Calculated properties

At the HSE06 level, the (1 0 1) face of CaO2Y2 (space group I4/mmm) (t_film = 11.3 Å) (remark: doubtful) shows an electronic DOS in a window of about ±0.2 eV centered on the Fermi energy of 0.542 states/eV per atom.
At the HSE06 level, Co5FePd2 (space group P3m1) shows a calculated band gap of 0.00 eV.
According to r2SCAN+rVV10, the (0 1 0) face of Pb3SSe2 (space group C2/c) (t_film = 12.8 Å) has a specific surface energy of 0.49 J m-2.
According to PBEsol, BaCsFTe (space group P4/nmm) has a shear modulus (VRH average) of 12.12 GPa, a Hill-averaged Young's modulus of 31.53 GPa, a c11 of 38.62 GPa, a c12 of 17.93 GPa, a c13 of 19.72 GPa and a c33 of 46.88 GPa.
At the r2SCAN+SOC level, an Al_Ga center in Ba2GaSn6 (space group Fm-3m) (substitution level 1/4) shows an electronic DOS in a window of about ±0.4 eV centered on the Fermi energy of 0.490 states/eV per atom.
According to mBEEF, a neutral Ta_W center (site 2 of 2) in S8SnTaW2 (space group P3m1) (supercell size: 36 atoms, reference: pure elements) (remark: doubtful: it includes the strain energy of another functional's geometry) has an E_f of -1.14 eV.
According to WC, the (11-20) face of BaLiP (space group P-6m2) (t_film = 4.4 Å) has a calculated band gap of 0.00 eV.
According to HSE06, a Sb_Zn center (site 2 of 6) in MgSe5Te2Zn6 (space group R3m) (substitution level 1/18) has a calculated largest spacing between adjacent energy levels near the Fermi level of 0.703 eV, a calculated gap between the highest occupied and lowest unoccupied levels of 0.313 eV, a total spin magnetic moment of the cell of 1 μ_B and a largest on-site spin moment of 0.363 μ_B.